Calculated properties

We ran vdW-DF-cx on Ir2As2TeSe in P21 (remark: doubtful: it includes the strain energy of another functional's geometry) and found that its E_mix (ref. IrAsTe and IrAsSe, both P213) is 28.01 meV per atom.